We ran r2SCAN+rVV10 on W_4 cluster on the clean NiAl(110) surface (lowest-energy 3D or upright configuration) and found that its min. d(W–W), intracluster is 2.45 Å, its shortest distance to a surface Ni atom is 2.41 Å, its cluster net charge from Bader analysis is -0.09 e, its cluster net spin magnetic moment from Hirshfeld analysis is 0.0 Bohr magnetons and its adhesion energy from a single-point free-cluster reference at the supported geometry (positive if bound) is 9.32 eV.